bare α-Al2O3(0001), ordered monolayer of the carboxylic acid C5H10O2 (R-COOH → RCOO* + H*, R = butyl, H* on a surface anion), 2.56 molecules per nm², 1 per cell | r2SCAN+rVV10 on rev-vdW-DF2 geometries (remark: not checked against measurements) | monolayer formation energy per molecule from the uncoated substrate and the vapor (negative values favorable) -2.82 eV
bare Cu(111), ordered monolayer of the sulfonic acid C6H6O3S (R-SO3H → RSO3* + ½ H2, R = phenyl), 4.55 molecules per nm², 2 per cell | BEEF-vdW on rev-vdW-DF2 geometries (remark: not checked against measurements) | monolayer formation energy per molecule from the uncoated substrate and the vapor (negative values favorable) -0.84 eV | work function of the bare surface 4.99 eV
bare monoclinic HfO2(-111), ordered monolayer of the thiol C2H6S (R-SH → RS* + H*, R = ethyl, H* on a surface anion), 2.29 molecules per nm², 1 per cell | BEEF-vdW on rev-vdW-DF2 geometries (remark: not checked against measurements) | monolayer formation energy per molecule from the uncoated substrate and the vapor (negative values favorable) -1.11 eV
clean W(110), ordered monolayer of the phosphonic acid C12H27O3P (R-PO(OH)2 → RPO3H* + ½ H2, R = dodecyl), molecules packed at 3.54 per nm², 1 to a cell | BEEF-vdW on rev-vdW-DF2 geometries (remark: not checked against measurements) | monolayer formation energy per molecule from the uncoated substrate and the vapor (negative values favorable) -3.06 eV | work function of the bare surface 5.05 eV